Calculated properties

1. SnC (P63mc): PET-OMat-S (machine-learned potential) isotropic shear modulus μ (Hill approximation) 89.21 GPa, VRH Young's modulus 214.3 GPa, elastic stiffness coefficient c11 245.3 GPa, elastic stiffness coefficient c12 67.72 GPa, elastic stiffness coefficient c13 44.27 GPa, elastic stiffness coefficient c33 272.9 GPa
2. Al3Y2ScN6 (P3m1, #156), using the ScIn2Al3N6 cell parameters: HSEsol calculated minimum vertical band gap 3.430 eV
3. NiCoMn (P3m1, #156): LDA (remark: doubtful) total magnetic moment per atom 0.0 μB/atom
4. W5V2N7 (Amm2, #38), sheared by +1.5% between the [010] and [001] axes: PBE density of states N(E) averaged over approximately EF ± 0.4 eV 0.502 states/eV per atom, strain energy per atom 1.622 meV per atom, shear stress τ 3.498 GPa
5. AgCs2SbI6 (P4/mmm, #123), (100) in-plane biaxial strain of +3.6%: LAK (remark: doubtful) strain energy per atom 9.814 meV per atom
6. rock-salt SnP (Fm-3m): r²SCAN (remark: doubtful: it includes the strain energy of another functional's geometry) total-energy difference E − E_P-3m1 -13.40 meV per atom
7. LaYNb2O8 (C2), +3% biaxial strain in the (010) plane: PBEsol hole conductivity effective mass (directional harmonic mean) 1.764 m₀, strain energy per atom 19.16 meV per atom, direction-averaged in-plane stress σip (positive for tension) 7.778 GPa
8. LiCaHSnO4 (P2_1, #4): PBE+D3(BJ) (remark: doubtful) hole conductivity effective mass (directional harmonic mean) 2.110 m₀
9. Co6YCeB4 (P6/mmm, #191), (0001) in-plane biaxial strain of -3%: PBEsol cell volume per atom 10 Å³/atom
10. ordered Ga0.5Al0.5P (Cm, #8): MACE-MPA-0 (machine-learned potential) cell volume per atom 21 Å³/atom
11. Nb2O5 (Pmmn), +2% uniaxial strain along [001], other dimensions held: PBEsol ⟨dNN⟩ 1.855 angstrom, minimum distance from Nb to its nearest neighbors 1.774 angstrom
12. LaN3O6 (R3m, #160), (0001) in-plane biaxial strain of -3.6%: PBEsol strain along the (0001) plane normal 2.956 %
13. ZnCaNa2F6 (P4/mmm, #123): HSE06@PBE calculated bandgap energy 6.4 eV
14. GaAlMn6C2 (Fm-3m, #225), +1.6% axial strain in the [111] direction: r²SCAN density of states N(E) averaged over approximately EF ± 0.2 eV 0.622 states/eV per atom, near-EF spin polarization -19.13 %, maximum spin magnetic moment on a single atom 2.943 Bohr magnetons
15. Cu2Al3 (P-3m1), +0.8% biaxial strain in the (0001) plane: EAM (force field) minimum optical phonon frequency ω_min at the Γ point (imaginary modes negative) 105.4 cm^-1
16. ordered Hf0.6Zr0.4N (R-3m, #166), (0001) in-plane biaxial strain of -1.5%: vdW-DF-C09 density of states N(E) averaged over approximately EF ± 0.2 eV 0.319 states/eV per atom, strain energy per atom 7.913 meV per atom, direction-averaged in-plane stress σip (positive for tension) -7.368 GPa
17. TaBiPb2O6 (Amm2, #38), sheared by +2.25% between the [001] and [100] axes: PBEsol hole conductivity effective mass (directional harmonic mean) 0.600 m₀, strain energy per atom -0.157 meV per atom, shear stress τ -0.095 GPa
18. HfO2 (P42/nmc), +2.4% uniaxial strain along [001], other dimensions held: PBEsol uniaxial normal stress (compression negative) 7.051 GPa
19. Au5CuSn6 (P-3m1): MS2 cell volume per atom 21 Å³/atom
20. orthorhombic Ni3Ta, under uniaxial strain of -3.6% in the [001] direction, other dimensions fixed: PBEsol ⟨dNN⟩ 2.443 angstrom, minimum distance from Ni to its nearest neighbors 2.429 angstrom, longest Ni–neighbour distance in the first coordination sphere 2.580 angstrom
21. Y2GaAl3N6 (P3m1): LDA Debye temperature ΘD from the average sound velocity 692.4 K
22. ordered Mg0.5Hg0.5Cl2 (P-4m2, #115), pressure: 2 GPa: r²SCAN+D4 cell volume per atom 23 Å³/atom
23. calcite-type ScBO3 (R-3c, #167): PBE0 calculated minimum vertical band gap 6.973 eV
24. AlIn2As3 (I-4m2, #119), using the In2AlP3 cell parameters: HSE06 calculated bandgap energy 1.7 eV
25. TiZrCa2O6 (I4/m, #87): optB86b-vdW (remark: doubtful) hole conductivity effective mass (directional harmonic mean) 0.737 m₀
26. TiYSO6 (P312, #149): PBE enthalpy of formation -2.2 eV per atom
27. SnIn3Ag3Sb (Pm, #6): PET-OMAD-S (machine-learned potential) cell volume per atom 23 Å³/atom
28. ZrSiC2 (P6_3mc, #186), (0001) plane strained biaxially by +3%, remaining dimensions unchanged: GW (G0W0 from PBEsol) calculated minimum vertical band gap 1.329 eV
29. In2Zr3Ba3N2 (P-4m2, #115): PET-MAD-S 1.6 (machine-learned potential) cell volume per atom 25 Å³/atom
30. Sn2Si4CGe5 (P1, #1), sheared by +4.5% between the [001] and [010] axes: PET-OMAD-S (machine-learned potential) strain energy per atom 5.763 meV per atom, shear stress τ 1.905 GPa
31. Zn2NaKF6 (Fm-3m, #225), -3% axial strain in the [001] direction: PW91 calculated minimum vertical band gap 3.810 eV
32. PbAuYMg (F-43m, #216): PW91 (remark: doubtful: it includes the strain energy of another functional's geometry) enthalpy of formation -0.6 eV per atom